DFT results

Formula; Symmetry; System; Method; Remark; Result
germanium Ge-Ge bond oxidation (aqueous, oxidizer H2O2, cluster model GeH2(GeH3)-GeH3); -; 6 further explicit waters, etchant at 1 mol/L, one-step oxidation; LC-ωPBE-D3(BJ)/SMD//B3LYP-D4; "this method missed its lab check; the change with temperature is unreliable; ωB97M-V's barriers for Ge and SiGe are far above those from measured etch rates"; log₁₀(k_TST/s⁻¹) per bond (80 °C, [etchant] = 1 M) -18.8
a-In-Zn-O (cation ratio In:Zn = 1:2); -; In atom (bonded to 5 O at 2.08 to 2.25 Å), defect-free, quenched sample 6; r²SCAN with semicore states; "such values missed their lab check, which had only other elements; a learned potential made the glass"; QCC C_Q for In-115 254 MHz
the gas-phase protolysis TiBr2Cl2 + HCl → TiBrCl3 + HBr; -; -; transition-state theory with Eckart tunneling on PBE0-D3(BJ)//ωB97X-D3(BJ); the same calculation in ωB97M-V missed its lab check on rates; "log₁₀ of the second-order rate constant (cm³ molecule⁻¹ s⁻¹) in the infinite-pressure limit at 100 °C -19.5; log₁₀ of the second-order rate constant (cm³ molecule⁻¹ s⁻¹) in the infinite-pressure limit at 200 °C -18.1; log₁₀ of the second-order rate constant (cm³ molecule⁻¹ s⁻¹) in the infinite-pressure limit at 300 °C -17.1; log₁₀ of the second-order rate constant (cm³ molecule⁻¹ s⁻¹) in the infinite-pressure limit at 400 °C -16.4"
SiO2 on the polar faces of 4H-SiC (model 4); -; "C atom (bonded to 3 Si at 1.88 to 1.91 Å and 1 P at 1.89 Å; bonded to the added P; 1.3 Å into the 4H-SiC from the interface at the Si face (0001) of 4H-SiC) at a C dangling bond (backed by three C, a C on a Si site of the top layer) with P in place of the C (charge 0; 0.6 Å into the 4H-SiC from the interface at the Si face (0001) of 4H-SiC) in a stack"; PBEsol ΔSCF on HSE06 geometries; "atoms' shifts narrowly missed their lab check; one small model of the interface"; "C 1s binding energy shift with respect to the same atom without the defect -0.30 eV; initial-state C 1s binding energy shift relative to the same atom in the defect-free structure -0.24 eV; contribution of final-state screening to the carbon 1s XPS shift compared with the same atom without the defect -0.06 eV"
amorphous In-Ga-Zn-O (In:Ga:Zn = 2:3:1); -; "In atom (bonded to 5 O; 3.78 Å from the defect) at an O vacancy holding two H (charge +2; as one H on metal and a hydroxyl; the missing O was bonded to 1 In and 2 Ga; nearest metals Ga at 1.9 Å, In at 1.9 Å, Ga at 3.1 Å, Ga at 3.2 Å and Ga at 3.6 Å)"; DFT-r2SCAN; "not checked against measurements; a learned potential made the glass; includes a lasting rearrangement of the glass; without the cell's charged background, about 0.2 eV higher per unit of positive charge; with the core hole its sign may differ"; "initial-state In 1s core-level binding energy shift relative to the In average in the defect-free film 0.05 eV; initial-state In 1s core-level binding energy shift relative to the same atom in the defect-free structure 0.09 eV"
Ta3N5; Cmcm; interstitial Pt; r²SCAN with HSE06 band edges; "a lower state may be missing; a further charge may be stable; a charge may not be stable"; q_max (stable charge states) 4 e
HCOOH(ads) → COOH(ads) + H(ads) on Mo(110) at a (CH3)3CN precoverage of 1.7 nm⁻²; -; 1.75 nm² cell; RPBE//rev-vdW-DF2; not checked against measurements; Δ_rE for separately adsorbed species -0.68 eV
Si(100)-(2×1), with one H on each dimer atom, then modified (H replaced by I: 5.1 per nm²); -; recoil ejection of SiI from the surface, kick along the outward normal to the group SiI as a whole, which has 3 Si-Si bonds to the surface and whose Si lies 2.35 Å below the highest atom, 1.18 nm² cell at 0 K, one trajectory after a recoil of 28.13 eV, the departing fragment being the kicked atoms with any ligands that hung on them, less any that have broken away; r²SCAN molecular dynamics; -; "rise of the departing fragment at 8.91 fs 0.52 Å; rise of the departing fragment at 18.1 fs 1.05 Å; rise of the departing fragment at 27.41 fs 1.56 Å; rise of the departing fragment at 36.87 fs 2.06 Å; rise of the departing fragment at 46.49 fs 2.55 Å; rise of the departing fragment at 56.3 fs 3.05 Å"
interstitial O at the Σ27 35.4° asymmetric GB (1 -4 1)/(-11 -4 5) in fcc Ir; -; site ranked 1 of 123 from the most stable by a learned potential, 1.06 solute atoms per nm²; PBEsol + Landauer transport; the same calculation in r2SCAN missed its lab check on pure metals' clean boundaries; "solute-induced increase in specific grain boundary resistance 0.030 fΩ m²; RA product 0.640 fΩ m²; average electron reflection coefficient, incident from the (1 -4 1) grain 57.1 %; average electron reflection coefficient, incident from the (-11 -4 5) grain 56.4 %; Landauer conductance divided by cross-sectional area 0.8867 ×10¹⁵ S/m²"
tetragonal TaP; I41md; freestanding 3.04-nm-thick (112)-oriented thin film, 28 atomic layers, unlike faces with the top one Ta-terminated, 300 K, current along [11-1]; PBEsol + non-self-consistent spin-orbit coupling on rescaled r²SCAN geometries; "not checked against measurements; functionals differ widely on its moments"; "Sharvin conductance per unit width with E_F shifted by -0.2 eV 3.46 G₀/nm; Sharvin conductance per unit width with E_F shifted by -0.1 eV 3.98 G₀/nm; Sharvin conductance per unit width with E_F shifted by +0.1 eV 3.73 G₀/nm; Sharvin conductance per unit width with E_F shifted by +0.2 eV 4.04 G₀/nm"
supported Zn_5 cluster on bare TiC(100); -; lowest form found, unreacted with the surface; RPBE; the same calculation in r2SCAN+rVV10 missed its lab check; "−E_form per atom of the adsorbed cluster, relative to isolated adatoms (positive = stable) 0.37 eV; reaction energy for cluster(N) → cluster(N−1) + isolated adatom, all adsorbed 0.35 eV; energy per atom relative to the bulk metal 0.33 eV; per-atom atomization energy of the supported cluster, to free atoms and the bare surface 0.41 eV; fragmentation energy, N → 3 + 2 atoms, both fragments adsorbed 0.85 eV"
clean AlAs(110) surface; -; "reaction GaCl3(g) → GaCl2* + Cl* (dissociative adsorption; GaCl2 goes to the As atom and Cl to the Al atom) at two bonded surface atoms (bare Al and bare As), 1.36 nm² cell"; r²SCAN+rVV10; its k-points omit Γ, so the gap may be too wide; "E_HOMO (slab, vs. vacuum, before reaction) -5.81 eV; slab LUMO energy relative to vacuum before the reaction step -3.96 eV"
the aqueous cleavage of the Mo-O bond of MoO2(OH)-OMoO2OH (a cluster model of MoO3) by acid hydrolysis with H3O⁺; -; 6 further explicit waters, etchant at 1 mol/L, hydrolysis; LC-ωPBE-D3(BJ)/SMD//B3LYP-D4; "this method missed its lab check; the change with temperature is unreliable; the metal has fewer neighbors than in many solids, so may react far more easily than its film; the metal may hold too few waters; ωB97M-V's barriers on metals are below measured ones; forms with a further bridge, which can be much lower, were left out"; "log₁₀(k_TST/s⁻¹) per bond (80 °C, [etchant] = 1 M) 6.2; log₁₀(k_TST/s⁻¹) per bond (160 °C, [etchant] = 1 M) 5.5"
amorphous In-Ga-Zn oxide (In:Ga:Zn = 2:1:3); -; "Ga atom (bonded to 4 O; 3.87 Å from the defect) at interstitial H (charge -1; as H on metal; nearest metals Zn at 1.9 Å, In at 1.9 Å, Zn at 2.1 Å, Zn at 2.2 Å and In at 3.4 Å)"; HSE06 on r²SCAN geometries; "such values missed their lab check; a learned potential made the glass; usually not the lowest form at this charge; includes a lasting rearrangement of the glass"; NQCC C_Q for Ga-71 17.2 MHz
single V atom adsorbed on Al(100); -; -; transition-state theory on r²SCAN+rVV10; this method missed its lab check on barriers; "single-path hopping rate in the most favourable direction at 25 °C 0.022 s⁻¹; single-path hopping rate in the most favourable direction at 100 °C 16 s⁻¹; single-path hopping rate in the most favourable direction at 250 °C 31000 s⁻¹; single-path hopping rate in the most favourable direction at 400 °C 2e+06 s⁻¹"
(111) face of bare platinum; -; ordered monolayer of the amine C8H19N (R-NH2 → RNH2*, R = octyl), 5 molecules per nm², 1 per cell; rev-vdW-DF2; not checked against measurements; "monolayer formation energy per molecule from the uncoated substrate and the vapor (negative values favorable) -1.52 eV; monolayer formation energy per unit area from the uncoated surface and the gas (negative if favourable) -7.6 eV/nm²; substrate work function before coating 5.99 eV"